Compound & Case & Method & Remark & Shortest Au-Au distance within the cluster [Å] & Shortest distance to a surface O atom [Å] & Net Bader charge on the cluster [e] & Net Hirshfeld spin moment on the cluster [μB] & Adhesion energy against the free cluster frozen in this shape (positive if bound) [eV] \\
\hline
RuO$_{2}$(110)-supported Au_5 cluster (bare support) & most stable three-dimensional or standing geometry & DFT-PBEsol & the slab's magnetism may be an artefact & 2.63 & 2.09 & 0.77 & 0.0 & 5.89 \\